Simulation summary

We ran r2SCAN+rVV10 on the reaction Ga(CH3)3(g) → Ga(CH3)2* + CH3* (dissociative adsorption) at two bonded surface atoms (bare Ge and bare Ge) on H-covered Ge(110) surface, apart from the reacting sites (1.36 nm² surface cell) and found that its length of the new Ga-Ge bond in the product is 2.45 Å and its length of the new C-Ge bond in the product is 1.97 Å.